First-principles data

compound	space group	system	theory	remark	result	observed
trigonal titanium disilicide (TiSi$_{2}$)	P3$_{2}$12, #153	Pb substituting for Si, 1 in every 18 substituted	HSE06 hybrid DFT	-	average DOS within approximately ±0.4 eV of the Fermi level 0.318 states/eV per atom	-
orthorhombic PtCu	Pmc2$_{1}$, #26	Au substituting for Pt (next to 9 Cu and 3 Pt), 1 in every 12 substituted	DFT (PBEsol)	-	average DOS within approximately ±0.4 eV of the Fermi level 0.682 states/eV per atom	-
V3W2Al	P4/mmm	(110) surface, 8.8 Å film	PET-OMat-S (machine-learned potential)	-	E$_{surf}$ 2.53 J/m^2	-
tetragonal Nb$_{3}$Au$_{2}$	I4/mmm, #139	(110) face, d$_{slab}$ = 9.5 Å	HISS	-	work function φ 4.74 eV	-
monoclinic Ag$_{2}$HgGeS$_{3}$Te	Cm, #8	P substituting for Te, 1 in every 4 substituted	HSE06 hybrid DFT	doubtful: a hybrid seldom loses a moment, so this one has probably kept a false state from its start	calculated largest eigenvalue gap in the neighborhood of the Fermi level 0.702 eV; calculated E$_{gap}$ (HOMO-LUMO) 0.000 eV; net magnetic moment of the simulation cell (spin only) 0.000 μ_B; largest atomic spin magnetic moment 0.000 μ_B	-
tetragonal La$_{2}$Pt$_{3}$InGe$_{4}$	P$\bar{4}$m2, #115	neutral La antisite on the Pt site (4-fold site), 30-atom host supercell	AM05	-	average DOS within approximately ±0.4 eV of the Fermi level 0.411 states/eV per atom	-
monoclinic ZrTi$_{5}$Pt$_{4}$Ni$_{2}$	Pm, #6	-	MACE-MPA-0 (machine-learned potential)	-	incompressibility 150 GPa	-
In3Te	Pnma	-	BEEF-vdW	doubtful: it includes the strain energy of another functional's geometry	heat of formation -0.07 eV atom⁻¹	-
hexagonal lanthanum fluoride sulfide (LaSF)	P$\bar{6}$m2, #187	(11$\bar{2}$0) face, d$_{slab}$ = 4.1 Å	vdW-DF-cx	doubtful: it includes the strain energy of another functional's geometry	E$_{surf}$ 0.70 J/m^2	-
Sn2SiGe3Se12	P1	-	r2SCAN meta-GGA	-	electron effective mass m* 0.35 m_0	-
tetragonal Ba$_{2}$Au$_{4}$AgSi$_{3}$	P$\bar{4}$m2, #115	-	HSE06 hybrid DFT	-	average DOS within approximately ±0.4 eV of the Fermi level 0.336 states/eV per atom	-
monoclinic Pd$_{7}$SeTe$_{8}$	Cm, #8	two widely spaced dopants	r2SCAN meta-GGA	doubtful: the cell, or its vacuum, may be too small for this result	binding energy E$_{b}$ of the defect pair (negative for attraction) 0.044 eV	-
rhombohedral BaPd$_{2}$Al	R$\bar{3}$m, #166	neutral vacancy on the Ba sublattice, 52-atom host supercell	r2SCAN meta-GGA	-	average outward breathing displacement of the defect's nearest neighbours 0.042 Å; largest displacement of a host atom 0.135 Å	-
monoclinic Ga$_{3}$Al$_{2}$As$_{3}$Sb$_{2}$	Cm, #8	(010) face, d$_{slab}$ = 6.2 Å	PET-MAD-S 1.6 (machine-learned potential)	-	E$_{surf}$ 0.69 J/m^2	-
wolframite-type indium orthovanadate	P2/c, #13	Rh substituting for In, 1 in every 4 substituted	r2SCAN meta-GGA	-	unit-cell edge length a 4.661 Å; cell parameter along the b axis 5.599 Å; lattice constant c 4.941 Å; mean distance between the dopant and its 6 nearest neighbours 2.042 Å; volumetric strain based on volume per atom -2.580 %	-
V3Mo8	C2/m	Nb substituting for V (site 2 of 2), 1 in 9	SevenNet-0 (machine-learned potential)	-	energy of substitution 0.10 eV	-
tetragonal UCuSb$_{2}$	P4/nmm, #129	(101) face, d$_{slab}$ = 7.8 Å	BEEF-vdW	-	average DOS within approximately ±0.2 eV of the Fermi level 1.267 states/eV per atom; spin polarisation of the electronic states near the Fermi level 69.90 %; largest atomic spin magnetic moment 2.540 μ_B	-
monoclinic KLiZnO$_{2}$	C2/m, #12	(100) face, d$_{slab}$ = 9.3 Å	OFR2	-	calculated direct band gap 1.707 eV	-
orthorhombic Sr$_{2}$AgZn	Amm2, #38	(010) face, d$_{slab}$ = 4.5 Å	DFT (PBEsol)	-	E$_{surf}$ 0.58 J/m^2	-
hexagonal Ni$_{2}$SnSb	P$\bar{6}$m2, #187	(11$\bar{2}$0) face, d$_{slab}$ = 3.9 Å	r2SCAN meta-GGA	-	work function φ 4.64 eV	-
rhombohedral BaCa$_{2}$Mg$_{2}$In$_{2}$	R$\bar{3}$m, #166	(11$\bar{2}$0) face, d$_{slab}$ = 12.7 Å	HSE06 hybrid DFT	-	average DOS within approximately ±0.2 eV of the Fermi level 0.545 states/eV per atom	-
1T-vanadium(IV) selenide	-	Nb substituting for vanadium, 1 in every 9 substituted	rVV10	-	energy of substitution -0.37 eV	-
LiVSi2O6	C2/c	(001) surface, 9.9 Å film	r2SCAN meta-GGA	-	CBM depth below vacuum 5.09 eV	-
tetragonal BaPd$_{4}$BiP$_{2}$	P4/mmm, #123	Sb substituting for Bi, 1 in every 4 substituted	PET-OMat-S (machine-learned potential)	-	energy of substitution -0.29 eV	-
orthorhombic V$_{2}$ReMoS$_{8}$	Pmm2, #25	neutral O interstitial defect, 24-atom host supercell, chemical potentials taken from the elemental phases	HSE06 hybrid DFT	doubtful: it includes the strain energy of another functional's geometry	formation energy E$_{f}$ 1.94 eV	-
orthorhombic CoNi$_{5}$Ge$_{2}$	Pbam, #55	-	DFT-LDA	-	average DOS within approximately ±0.4 eV of the Fermi level 0.965 states/eV per atom; spin polarisation of the electronic states near the Fermi level -18.03 %; largest atomic spin magnetic moment 0.429 μ_B	-
tetragonal Ru$_{4}$Zn$_{2}$SnGe	P4/mmm, #123	neutral Ge antisite on the Zn site (8-fold site), 32-atom host supercell	r²SCAN+SOC	-	average DOS within approximately ±0.4 eV of the Fermi level 0.791 states/eV per atom	-
PuPt2	Fd-3m	-	DFT (PBEsol)	-	unit-cell edge length a 7.600 Å	a = 7.652 Å (cubic Laves phase (MgCu2 type))
orthorhombic LaPdSn	Pnma, #62	(001) face, d$_{slab}$ = 15.8 Å	r2SCAN meta-GGA	-	calculated band gap E$_{g}$ 0.00 eV	-
tetragonal TiNb	P4/mmm, #123	(110) face, d$_{slab}$ = 9.7 Å	WC	doubtful: it includes the strain energy of another functional's geometry	E$_{surf}$ 2.17 J/m^2	-
tetragonal Mg$_{2}$AgGeTe$_{4}$	I$\bar{4}$2m, #121	neutral vacancy on the Ge sublattice, 32-atom host supercell, chemical potentials taken from the elemental phases	r2SCAN meta-GGA	-	formation energy E$_{f}$ 0.07 eV	-
cubic CrCo$_{2}$Ga	Fm$\bar{3}$m, #225	Mo substituting for Cr, 1 in every 8 substituted	DFT (PBEsol)	-	unit-cell edge length a 5.668 Å; mean distance between the dopant and its 8 nearest neighbours 2.460 Å; volumetric strain based on volume per atom 1.374 %	-